Calculated properties

Formula & Case & Method & Remark & Result \\
\hline
Si0.5Ge0.5(100)-(2×1), with one Cl on each dimer atom & etch step (*Si)2(*SiCl)GeCl → the surface without it + GeCl2(g) (GeCl2 leaving, with its neighbour's Cl), starting geometry around one Ge atom: Ge-Cl bond of 2.16 Å, Ge-Si bonds of 2.40, 2.41 and 2.46 Å, in a cell of 1.22 nm² & HSE06-D3(BJ)//r2SCAN+rVV10 & not checked against measurements; one random arrangement of the alloy & ΔE_rxn (separated products, best site found) 5.26 eV \\
the first transition state in the aqueous cleavage of the Sn-O bond of Sn(OH)3-OSn(OH)3 (a cluster model of SnO2) by oxalic acid & 3 further explicit waters, etchant at 1 mol/L, a path on which the metal first binds the new group; at this point: Sn-O forms and H transfer & B3LYP-D4/C-PCM & - & Sn(central)–O(leaving) bond length 1.973 Å; imaginary frequency (absolute value) 52 cm^-1; forming Sn–O bond distance 3.008 Å; angle between the forming bond and the leaving-group bond 71 ° \\
bare Cu(111) & surface Cu atom (bonded to H and 9 Cu, and to Si of the adsorbate; 0.1 Å above the adsorbate-free surface's top heavy atom) beside intact adsorbed Si2H6, coverage 1.14 per nm² & PBEsol ΔSCF on r2SCAN+rVV10 geometries & its lab check passed, but had no case like this; partly dissociated, with a bond stretched by over 18%; at best metastable, as a reacted form is lower & EB(Cu 2p3/2) (EF = 0, calibrated to one experimental line) 933.02 eV; Cu 2p3/2 chemical shift referenced to the substrate's own Cu 2p3/2 line 0.21 eV \\
non-polar orthorhombic (Pbcn) Hf0.5Zr0.5O2 with Ce on 6.25% of the cation sites & clamped to the polar phase's (001) plane at -1% biaxial strain, in its own lowest orientation, one quasi-random Hf15Zr15Ce2O64 cell & r2SCAN+rVV10 & - & effective coordination number of O 2.9; average bond distance of O to its bonded neighbors 2.097 Å \\
fluorite-type cobalt disilicide & germanium incorporated on the silicon sublattice & PBEsol & not checked against measurements & ΔE^f (hydrostatic, ΔV/V0 = -1.5%) 50 meV; ΔE^f (hydrostatic, ΔV/V0 = +1.5%) -48 meV; E_f(ε) − E_f(0) for biaxial strain ε = -2% in the (001) plane 53 meV; E_f(ε) − E_f(0) for biaxial strain ε = +2% in the (001) plane -49 meV; ΔEf at -1% strain under uniaxial stress along [100] 8 meV; ΔEf at +1% strain under uniaxial stress along [100] -8 meV \\
amorphous SiO2 with a surface Si-CH3 density of 4.1 nm⁻² & C atom (in a molecule with no bond to the surface; bonded to 3 H and O; one of 3 alike) of intact adsorbed SiPh(OMe)3, θ = 0.69 nm⁻² & r2SCAN on r2SCAN+rVV10 geometries & one small patch, and a learned potential made the glass & ground-state Bader charge of C 0.54 e; Bader charge on C in the core-hole state, including the charge of the hole -0.56 e; adsorbate Bader electron gain in the core-hole state (overstates charge transfer) 0.04; difference between the highest and lowest initial-state C 1s shifts of like atoms 0.28 eV \\
gas-phase dissociative electron attachment e⁻ + AlCl(NHMe) → AlCl + NHMe⁻ & - & B2GP-PLYP-D3(BJ)//ωB97X-D3(BJ) & not checked against measurements & 0 K thermochemical threshold energy 1.85 eV \\
gaseous OsBr3 & name: osmium tribromide & r2SCAN-D4//ωB97X-D3(BJ) & the doublet is spin-contaminated, so the true gap may differ much & electronic spin-state splitting E_doublet − E_quartet 0.53 eV \\